Simulation summary

HfAuAl in P-6m2; HSE06 hybrid DFT (remark: without LO-TO splitting); top zone-centre optical mode 336 1/cm